When the reaction 2 Co(Me-amd)2(g) + 11 AlH3(N(CH3)3)(g) → Co2Al9(s) + 2 AlH2(Me-amd)(g) + 11 N(CH3)3(g) + 2 CH3CN(g) + 2 HCN(g) + 31/2 H2(g) + 2 CH4(g) (Me-amd: N,N'-dimethylacetamidinate) is calculated with ωB97M(2) with measured sublimation enthalpies and rev-vdW-DF2's formation energy of the solid (remark: the same calculation in ωB97M-V missed its lab check), the heat of reaction at 298 K (ΔH) is -2.79 eV.

We ran LDA on a bilayer of α-In2Se3 (fourfold side down) on α-In2Se3 (fourfold side up) sliding from AcBbA BcCaB to AcBbA CaAbC stacking (at -1% biaxial strain, sites lettered from the bottom, anions in capitals) (remark: not checked against measurements; a layer's own planes slip at some shifts, so it may keep its form only by symmetry) and found that its in-plane lattice parameter a constrained to the monolayer value with the stated strain applied is 3.942 Å, its change in the electrostatic potential step (top vacuum minus bottom vacuum) is 35.7 mV, its magnitude of ΔP_2D/2 on switching (out-of-plane dipole per unit area) is 0.158 pC/m and its max. interlayer shear stress is 330 MPa.

We ran r2SCAN-D4//PBE0-D3(BJ) on the gas-phase reaction GeEt4 + NH3 → GeEt3(NH2) + C2H6 (remark: not checked against measurements) and found that its enthalpy change of the reaction at 298 K is -26.4 kJ/mol.

When the P_{Ge}–V_{Si} complex in zincblende SiGe in F-43m (an ordered alloy, charge -2, spin 1/2, about Cs symmetry, nucleus: Si with 4 Ge at 2.40 Å, 6.24 Å from the atom with the most spin, mean of 2 alike) is calculated with DD-PBE0 on HSE06 geometries (remark: the isotropic part lacks core polarization), the ²⁹Si Fermi contact term is -7.45 MHz and the A_dip(²⁹Si) (A∥ = A_iso + 2A_dip) is -1.01 MHz.

When a C atom (in C4H4S; bonded to H, C and S, and to Ru of the surface) of reacted thiophene (rearranged) on bare Ru(0001) (coverage 0.99 per nm²) is calculated with r2SCAN ΔSCF on r2SCAN+rVV10 geometries (remark: not checked against measurements; other products may be lower), the core-level C 1s binding-energy shift (relative to C bonded to H, C and S in gaseous thiophene, after adding the adsorbate-free surface's work function) is -1.48 eV, the initial-state part of the C 1s shift (relative to C bonded to H, C and S in gaseous thiophene, after adding the adsorbate-free surface's work function) is 1.49 eV and the final-state (screening) part of the C 1s shift (relative to C bonded to H, C and S in gaseous thiophene, after adding the adsorbate-free surface's work function) is -2.97 eV.

We ran optB88-vdW//rev-vdW-DF2 on CH₃C(O)CHC(CH₂)O on Rh(111) with 23.5 preadsorbed B atoms per nm² (A = 1.57 nm²) (remark: the same calculation in rev-vdW-DF2 missed its lab check on clean surfaces; the surface itself rearranges; the layer has a lower arrangement that the search missed; the search may have missed a lower arrangement of the layer; the clean surface's cell may differ in width) and found that its ΔE_ads relative to the clean surface (positive = weaker adsorption) is -1.97 eV.

When the reaction Ru(tmm)(CO)3 → Ru(tmm)(CO)2* + CO* (Ru(tmm)(CO)3 = tricarbonyl(trimethylenemethane)ruthenium) at a full inhibitor layer of aniline (bound by aniline → C6H6N* + ½ H2; 2.6 per nm²), less one molecule per cell, on clean molybdenum (110) surface (supercell area of 1.54 nm²) is calculated with rev-vdW-DF2//r2SCAN+rVV10 (remark: not checked against measurements; from a constrained structure, not a true saddle), the saddle-point energy relative to the isolated reactants is -3.22 eV, the surface reaction barrier starting from the adsorbed state is 1.53 eV and the change in transition-state energy due to the inhibitor (inhibited − uninhibited, most favorable site on each) is 1.53 eV.

We ran TASK on r2SCAN geometries on InGaZnO4 (R3m) with W on 25% of the In sites (3.1×10²¹ cm⁻³) (crystal with Ga and Zn in separate layers, periodic array of neutral dopants, at the undoped r2SCAN lattice, no spin-orbit coupling) (remark: not checked against measurements; dopant states pin the Fermi level, so the carrier count is an estimate) and found that its theoretical mean energy of the majority-spin W d level in the gap (above the valence band edge) is 2.92 eV, its theoretical bottom of the majority-spin W d level in the gap (above the valence band edge) is 2.50 eV, its theoretical top of the majority-spin W d level in the gap (above the valence band edge) is 3.19 eV, its filling of the majority-spin W d level in the gap is 99 % and its share on W of the majority-spin W d level in the gap is 79 %.

We ran DD-RSH-CAM on Ru_{Si} in 3C-SiC and found that its lowest charge state that is stable is 0.00 e.

We ran r²SCAN on a Zn atom (with a share of the trapped electrons; neighbours O at 2.07, 2.09 and 2.11 Å; nearest metal Zn at 2.79 Å; 1.62 Å from the defect) at an O vacancy (charge 0; the missing O was bonded to 1 In and 3 Zn; nearest metals Zn at 1.6 Å, In at 1.7 Å, Zn at 1.8 Å, Zn at 2.8 Å and Zn at 3.3 Å) in a-InGaZnO₄ (remark: such values missed their lab check; a learned potential made the glass; includes a lasting rearrangement of the glass) and found that its C_Q(⁶⁷Zn) is -13.2 MHz and its ηQ is 0.33.

We ran r²SCAN on tetragonal (P42/nmc) Hf0.5Zr0.5O2 with Sn on 6.25% of the cation sites (clamped to the polar phase's (001) plane at 0% biaxial strain, in its own lowest orientation, one quasi-random Hf15Zr15Sn2O64 cell) (remark: the same calculation in r2SCAN+rVV10 missed its lab check) and found that its average low-frequency dielectric constant at constant strain is 63.0, its static permittivity normal to the film at fixed strain, with its fourfold axis in the film's plane is 86.8, its ε_min^S (static, smallest principal value) is 17.6, its second-largest principal static permittivity at constant strain is 79.4 and its highest principal static relative permittivity at constant strain is 92.1.

We ran transition-state theory on r2SCAN+rVV10 on the reaction Ru(EtCp)2 → C14H17Ru* + H* (by C-H scission, on the surface's metal atoms; Ru(EtCp)2 = bis(ethylcyclopentadienyl)ruthenium) at a full inhibitor layer of N,N-dimethylaniline (bound by PhNMe2 → C8H10N* + ½ H2; 2.2 per nm²), less one molecule per cell, on clean TiN (100) facet (supercell area 1.78 nm², p_gas = 10 Pa) (remark: not checked against measurements; a higher saddle may lie on the way; an unconfirmed saddle; its electronic state is in doubt; with estimated vibrations) and found that its Arrhenius activation energy of the reaction from the adsorbed state at 250 °C is 2.38 eV, its log10 of the pre-exponential factor for the reaction from the adsorbed state in s⁻¹ at 250 °C is 13.5, its log10 of the first-order rate constant for reaction of the adsorbed species, in s⁻¹, at 250 °C is -9.4, its lg(k_rev/s⁻¹), T = 250 °C is 6.2 and its base-10 logarithm of the reactive sticking coefficient, 250 °C is -15.6.

When CHCHCCHO* + O* → CHCHCCO* + OH* on Cu(111) is calculated with r2SCAN+rVV10//rev-vdW-DF2 (remark: the same calculation in rev-vdW-DF2 missed its lab check), the E_act vs. separately adsorbed reactants is 1.53 eV.

When W diffusion by exchange with a vacancy in vanadium nitride VN in P-6m2 (on the V sublattice, in a pair with one V vacancy) is calculated with r²SCAN (remark: not checked against measurements), the solute–vacancy binding enthalpy at 0 K (positive when the pair is bound) is 0.51 eV.

When Ir(C5H7O2)(CO)₂ adsorbed on iridium (211) (acac: acetylacetonate) is calculated with detailed balance with unit sticking on r2SCAN+rVV10//rev-vdW-DF2 (remark: the same calculation in rev-vdW-DF2 missed its lab check on binding energies), the log10 k_des(200 °C) in s⁻¹ is -36.0, the log10 k_des(300 °C) in s⁻¹ is -26.6 and the log10 k_des(400 °C) in s⁻¹ is -20.0.

When an O atom (bonded to 1 Ga and 2 Zn; 3.00 Å from the defect) at an O vacancy (charge 0; the missing O was bonded to 2 Ga and 2 Zn; nearest metals Ga at 1.4 Å, Ga at 1.6 Å, Zn at 2.1 Å, Zn at 2.5 Å and Zn at 3.3 Å) in amorphous InGaZnO_x (In/Ga/Zn molar ratio 1/3/6) is calculated with LAK on r2SCAN geometries (remark: such values missed their lab check; a learned potential made the glass), the ¹⁷O quadrupolar coupling constant C_Q is 4.18 MHz.